With GGA-PBEsol, we obtain for PbMg2CdZn2Se6 (Cm) a bulk modulus K of 43 GPa.
With HISS, we obtain for CaAg2SiS4 (I222, no. 23) a bulk modulus K of 48 GPa.
With HSE, we obtain for the Ba-Ca-Zn-Ga compound BaCaZn2Ga2 (P-3m1, no. 164) a bulk modulus K of 42 GPa.
Calculations on Sr2AuBi (Fm-3m) with GGA-PBEsol yield a bulk modulus K of 41 GPa.
With GGA-PBEsol, we obtain for the La-Y-Cd compound LaY2Cd (Pmm2, no. 25) a bulk modulus K of 43 GPa.
With GGA-PBEsol, we obtain for RbPbIrH6 (P3m1) a bulk modulus K of 19 GPa.
With PET-MAD-S 1.6 (machine-learned potential), we obtain for ZrMoN (zirconium molybdenum nitride) (P4/nmm, no. 129) a bulk modulus K of 233 GPa.
With GGA-PBEsol, we obtain for MnAl2S2Se2 (P1) a bulk modulus K of 40 GPa.
With HSE, we obtain for the Ti-Ag-Zn compound TiAgZn (P-6m2, no. 187) a bulk modulus K of 110 GPa.
Calculations on Ba2HfZrP4 (barium hafnium zirconium phosphide) (P2/m, no. 10) with r²SCAN yield a bulk modulus K of 76 GPa.
Calculations on the Zr-Nb compound ZrNb4 (C2/m, no. 12) with GGA-PBEsol yield a bulk modulus K of 156 GPa.
Calculations on KLiZnSe2 (potassium lithium zinc selenide) (I-4m2, no. 119) with PET-OMat-S (machine-learned potential) yield a bulk modulus K of 28 GPa.
With GGA-PBEsol, we obtain for the La-Pd-Ga compound LaPdGa5 (P4/mmm, no. 123) a bulk modulus K of 82 GPa.
With GGA-PBEsol, we obtain for Ba4BiTe2Br (I4/mmm) a bulk modulus K of 28 GPa.
With HSE, we obtain for KLaIn2Br6 (potassium lanthanum indium bromide) (R3, no. 146) a bulk modulus K of 11 GPa.
With PET-MAD-S 1.6+D3(BJ) (machine-learned potential), we obtain for Be2PN3 (Cmc21, no. 36) a bulk modulus K of 232 GPa.
With rVV10, we obtain for HfZr2Se3Te3 (Cm, no. 8) a bulk modulus K of 29 GPa.
Calculations on BaBTe3 (P1) with r²SCAN yield a bulk modulus K of 18 GPa.
Calculations on Ba2PtH4 (barium platinum hydride) (I4/mmm, no. 139) with GGA-PBEsol yield a bulk modulus K of 39 GPa.
Calculations on the Sc-Hf-Li compound Sc2HfLi (P4/mmm, no. 123) with GGA-PBEsol yield a bulk modulus K of 41 GPa.
Calculations on Sn5SSe2Te2 (R3m) with GGA-PBEsol yield a bulk modulus K of 53 GPa.
Calculations on MgCd3S2Te2 (Cm, no. 8) with GGA-PBEsol yield a bulk modulus K of 48 GPa.
Calculations on TiIrNiZn (I-4m2) with GGA-PBEsol yield a bulk modulus K of 213 GPa.
Calculations on CaCdO2 (calcium cadmium oxide) (P3121, no. 152) with PBEsol0+SOC yield a bulk modulus K of 101 GPa.